Computed values

When Na5LuW4O16 [I41/a] is calculated with r2SCAN+SOC, the VB spin splitting is 0.00 meV, the VB spin-splitting coefficient α is 0.00 eV Å, the CB spin splitting is 0.00 meV and the CB spin-splitting coefficient α is 0.00 eV Å.

When C$_{9}$H$_{8}$Cl$_{2}$O [P2$_{1}$/c, #14] is calculated with r2SCAN+rVV10, the energy separation ΔE to the next valence band is 0.00 eV.

When C$_{14}$H$_{14}$IN$_{3}$O$_{2}$ [P-1, #2] is calculated with r2SCAN+rVV10, the ΔE$_{f}$ is 0.00 eV per atom.

When Y5O4F7 [C2] is calculated with r2SCAN+SOC, the VB spin splitting is 0.00 meV and the CB spin splitting is 0.00 meV.

We ran DFT-r2SCAN on ScCo$_{2}$BC [Cmcm, #63] and found that its reflectivity (450 nm) is 50 %, its reflectivity (550 nm) is 54 %, its reflectivity (633 nm) is 54 % and its reflectivity (650 nm) is 54 %.

We ran r2SCAN+rVV10 on CrTi$_{3}$Te$_{8}$ [R-3m, #166] and found that its largest spin magnetic moment in an atom-centered sphere is 2.99 μB.

When NiIrZn [C2/m] is calculated with DFT-r2SCAN, the average Bader charge of Ni is 0.07 e, the average Bader charge of Ir is -0.53 e and the average Bader charge of Zn is 0.47 e.

We ran DFT-r2SCAN on BaCuIn$_{6}$ [P4/mmm, #123] and found that its absorptive part of the interband relative permittivity at 3 eV is 15 and its absorptive part of the interband relative permittivity at 5 eV is 3.4.

When Mn$_{2}$CrSbO$_{6}$ [P2$_{1}$/c, #14] is calculated with r2SCAN+U, the Mn spin moment magnitude (with SOC) is 4.21 μB and the Cr spin moment magnitude (with SOC) is 2.43 μB.

When CaCu3Ga2Ru2O12 [Pn-3] is calculated with r2SCAN+U, the shortest Cu–O bond length is 1.94 Å, the shortest Ru–O bond length is 1.95 Å, the shortest Ga–O bond length is 1.97 Å and the shortest Ca–O bond length is 2.60 Å.

We ran DFT-r2SCAN on Ti$_{7}$WN$_{8}$ [Fm-3m, #225] and found that its total DOS at the Fermi energy calculated with SOC is 0.41 per eV per atom and its SOC-corrected cohesive energy is 6.61 eV per atom.

We ran DFT-r2SCAN on Ni$_{2}$RhSe$_{4}$ [Imma, #74] and found that its bare plasma frequency ω$_{pl}$ is 2.78 eV, its root mean square (RMS) electron velocity on the Fermi surface is 3.40 ×10⁵ m/s, its ρ$_{0}$ × λ is 23.2 ×10⁻¹⁶ Ω m², its minimum plasma frequency is 2.52 eV, its maximum plasma frequency is 3.22 eV and its ρ$_{0λ}$ along the best axis is 17.6 ×10⁻¹⁶ Ω m².

When PmTm$_{3}$S$_{6}$ [P2$_{1}$/m, #11] is calculated with DFT-r2SCAN, the energy separation ΔE to the next valence band is 0.33 eV.

When Mn$_{2}$NbS$_{6}$ [C2/m, #12] is calculated with r2SCAN+rVV10, the net magnetic moment μ is 0.58 μ_B/atom.

When MgNi$_{2}$Fe$_{3}$Sb(PO$_{4}$)$_{6}$ [P1, #1] is calculated with r2SCAN+U, the size of the Sb NMR quadrupolar coupling C$_{Q}$ is 54.4 MHz and the position of the highest-frequency peak in the antimony NQR spectrum is 15.9 MHz.

When NaPtPS$_{4}$ [I4/mcm, #140] is calculated with DFT-r2SCAN, the ΔE$_{f}$ is -0.67 eV per atom.